First-principles data

## unpassivated, adsorbate-free Si(001) surface, 2×1, reaction SiH4(g) → SiH3* + H* (dissociative adsorption) at facing atoms of two dimer rows (bare Si and bare Si), 2.36 nm² cell
r2SCAN+rVV10 results
remark: a state with two lone dangling bonds may have a lower, spin-polarized form
Si-Si internuclear distance across the new bond in the optimized product structure: 2.33 Å
bond distance of the new H-Si bond in the product state: 1.49 Å

## bare (100) face of TiN, reaction MoCp2H2 → MoH2(C5H5)* + C5H5* (MoCp2H2 = bis(cyclopentadienyl)dihydridomolybdenum) at a full inhibitor layer of acetic acid (bound by AcOH → C2H3O2* + ½ H2; 5.6 per nm²), 1.78 nm² cell, gas at 10 Pa
transition-state theory on optB88-vdW//r2SCAN+rVV10 results
remark: not checked against measurements; from a constrained structure, not a true saddle; the final products' energy is unknown; with estimated vibrations
log10 of the net rate per site in s⁻¹ at 150 °C, ignoring competing reactions: -49.5
log10 of the net rate per site in s⁻¹ at 250 °C, ignoring competing reactions: -40.2
log10 of the net rate per site in s⁻¹ at 350 °C, ignoring competing reactions: -33.8

## amorphous Si3N4 with 4.3 NH2 and 4.3 NH per nm², bis(tert-butylimido)bis(dimethylamido)molybdenum adsorbed on a full inhibitor layer of butanal (bound by butanal → C4H8O*; 0.9 per nm²), 1.16 nm² cell
transition-state theory on r2SCAN+rVV10 results
remark: not checked against measurements; crowded by its periodic images; one patch of a glass that a learned potential made; the slab has a lower form; with estimated vibrations
Arrhenius activation energy E$_a$,des for desorption of the intact molecule, T = 250 °C: 1.12 eV
log10 of the desorption prefactor of the molecularly adsorbed species in s⁻¹ at 250 °C: 19.7
log10(k$_{des}$/s⁻¹) for molecular desorption at 150 °C: 6.3
log10(k$_{des}$/s⁻¹) for molecular desorption at 250 °C: 8.9
log10(k$_{des}$/s⁻¹) for molecular desorption at 350 °C: 10.6

## aqueous Si(OH)$_3$-CH$_2$SiH$_3$ + F⁻ reaction (Si-C cleavage, SiC or SiCO cluster model), 3 further explicit waters, etchant at 1 mol/L, associative path
ωB97M-V/SMD//B3LYP-D4 results
remark: this method missed its lab check; the change with temperature is unreliable
effective activation Gibbs energy at 80 °C (maximum rise above the lowest preceding minimum, reactants included): 147.8 kJ mol⁻¹
log10 of the Eyring rate constant per bond (s⁻¹) at 80 °C and 1 M etchant: -9.0

## freestanding corundum-type Al$_2$O$_3$ (α phase, R$\bar{3}$c) nanosheet with (01$\bar{1}$2) faces and a thickness of 8 cation layers, indexed on a 4.8 × 4.8 × 13.0 Å cell, in-plane lattice relaxed, with areas as cut, bare
r2SCAN+rVV10 results
remark: not checked against measurements; the k-mesh can miss a band edge
energy from the valence band maximum to the vacuum level (average of both surfaces): 6.58 eV
mean electron affinity of the two faces: 1.73 eV
theoretical band gap (counting any surface states): 4.84 eV

## Ru(0001) (clean surface), reaction Hf(NMe2)4 → Hf(NMe2)3* + NMe2* (Hf(NMe2)4 = tetrakis(dimethylamido)hafnium) at a full inhibitor layer of benzaldehyde (bound by benzaldehyde → C7H5O* + ½ H2; 2.5 per nm²), 1.57 nm² cell, gas at 10 Pa
transition-state theory on optB88-vdW//r2SCAN+rVV10 results
remark: not checked against measurements; an unconfirmed saddle; the inhibitors move aside, over an unknown barrier; the product can fall back, so it assumes a further step that takes 1 s; with estimated vibrations
log10 of the net rate per site in s⁻¹ at 150 °C, ignoring competing reactions: -19.0
log10 of the net rate per site in s⁻¹ at 250 °C, ignoring competing reactions: -19.1
log10 of the net rate per site in s⁻¹ at 350 °C, ignoring competing reactions: -19.2

## InGaZnO$_4$ (amorphous, quench rate = 270 K/ps), O atom (bonded to 2 Ga and 2 Zn; 3.56 Å from the defect) at interstitial H (charge +1; as a hydroxyl; nearest metals Ga at 2.4 Å, Zn at 2.5 Å, Zn at 2.6 Å, In at 2.9 Å and Zn at 2.9 Å)
r2SCAN meta-GGA results
remark: such values missed their lab check; a learned potential made the glass; includes a lasting rearrangement of the glass
electric quadrupole coupling constant C_Q of the O-17 nucleus: -4.31 MHz
quadrupole asymmetry parameter η: 0.72

## gas-phase reaction Ir(acac)(CO)2 → Ir(CO)2 + acac, acac: acetylacetonate
PBE0-D3(BJ) results
remark: not checked against measurements; spin-orbit coupling is treated only roughly
298 K enthalpy of reaction: 432.6 kJ mol⁻¹
reaction entropy at 298 K and 1 bar: 209 J/(mol K)

## CCCHCC adsorbed on Al/Ni-terminated NiAl(110)
rev-vdW-DF2 results
remark: this method missed its lab check
formation energy with CH$_4$(g) and H$_2$(g) as reference states: 8.42 eV

## Ta$_3$N$_5$ (tritantalum pentanitride) (space group Cmcm, #63), interstitial Ni (Ni$_\text{i}$)
r2SCAN with HSE06 band edges results
remark: a lower state may be missing; a further charge may be stable
q$_{min}$ (lowest stable charge state): 0.00 e

## α-quartz silicon(IV) oxide, Au-for-Si substitution (AuSi), charge +1, spin 1, about C1 symmetry, nucleus: O with 1 Si at 1.67 Å and 1 Au at 1.89 Å, 1.89 Å from the atom with the most spin, mean of 2 alike
HSE06 hybrid DFT results
¹⁷O A-tensor eigenvalue of smallest magnitude: 22.0 MHz
¹⁷O A-tensor eigenvalue of intermediate magnitude: 26.2 MHz
principal component of A(¹⁷O) with the largest absolute value: -66.3 MHz
core-polarisation term of the isotropic ¹⁷O HFCC: 25.0 MHz

## 2-atom platinum cluster on the (100) surface of copper, unreacted with the surface
RPBE results
remark: the same calculation in r2SCAN+rVV10 missed its lab check
energy of the heaped or upright form less the flat-lying form: 2.21 eV